DFT results

PBEsol on HSE06 geometries run on α-aluminum(III) oxide (space group R-3c), C–F complex (C_O–F_O), spin-1 center in the +1 charge state, symmetry close to C1 (remark: such values missed their lab check; the ground state is unsure; not corrected for spin contamination; values under 150 MHz may be the supercell's) finished: spin-spin contribution to the zero-field splitting D = 18118 MHz, magnitude of the spin-spin contribution to the fine-structure parameter E = 110 MHz
HSE run on monoclinic zirconium(IV) oxide (space group P21/c), N–N complex (N_O–N_O), charge +2, spin 1, on the O site with 3 Zr at a mean 2.09 Å and the O site with 3 Zr at a mean 2.09 Å, about C1 symmetry (remark: such values missed their lab check; the ground state is unsure; not corrected for spin contamination; values under 150 MHz may be the supercell's) finished: spin-spin contribution to the zero-field splitting D = 17696 MHz, magnitude of the spin-spin contribution to the fine-structure parameter E = 65 MHz
r2SCAN on HSE06 geometries run on diamond cubic elemental silicon (space group Fd-3m), vacancy–Li complex (V_Si–Li_i), q = +1, S = 1, approx. C3v (remark: such values missed their lab check; not corrected for spin contamination) finished: spin-spin contribution to the zero-field splitting D = 1267 MHz, magnitude of the spin-spin contribution to the fine-structure parameter E = 0.00 MHz